compound, symmetry, functional, remark, result
Ba7Ti2Nb4O21, #166, fully quasi-harmonic phonons in HSE06 (with r2SCAN's k-mesh correction), -, "average linear thermal expansion coefficient at 300 K (HSE06, full QHA) 13.6 ×10⁻⁶ K⁻¹"
Y2Ge(10-10) slab, #189, r²SCAN, "on (10−10), with the saddle 2.57 eV below the gas", DFT-r2SCAN reaction barrier for N2 dissociation starting from the free molecule and clean surface 0.00 eV
Zr2Zn2In, #65, r²SCAN, -, net magnetization 0.00 Bohr magnetons per atom
Ag2CdSnTe4, #121, "the study of doping limits (r2SCAN+rVV10, against HSE06's band edges)", -, n-type doping limit below the CBM 0.12 eV; EF − EV at the p-type doping limit 0.07 eV; lesser of the p-type doping limit above EV and the n-type doping limit below EC 0.07 eV